[r²SCAN] Ba2CaAu3Sn4 (space group No. 115): density of states within about 0.4 eV of the Fermi energy = 0.473 states/eV per atom
[HSE06] A15 Nb3Ir, Sn-on-Ir substitution, 1 in 8: density of states within about 0.4 eV of the Fermi energy = 0.576 states/eV per atom
[PBEsol] A15 Nb3Pt (space group Pm-3n), Si substituting for Pt, 1 in 8: density of states within about 0.4 eV of the Fermi energy = 0.970 states/eV per atom
[PBEsol] Ga5AlN3P3 (space group Cm): density of states within about 0.4 eV of the Fermi energy = 0.027 states/eV per atom
[r²SCAN] Sr2AgCu3As4 (space group P-4m2): density of states within about 0.4 eV of the Fermi energy = 0.330 states/eV per atom
[PBEsol] RuIrNi2Al4 (space group No. 166), neutral Al-on-Ir antisite defect, 32-atom cell: density of states within about 0.4 eV of the Fermi energy = 0.454 states/eV per atom
[r²SCAN+rVV10] Mg6Pt5Au (space group P2/m), neutral N interstitial, 24-atom cell: density of states within about 0.4 eV of the Fermi energy = 0.225 states/eV per atom
[r²SCAN+D3(BJ)] Ti2Pt2SSe7 (space group No. 156), neutral S-on-Se antisite defect (site 4 of 7), 36-atom cell: density of states within about 0.4 eV of the Fermi energy = 0.301 states/eV per atom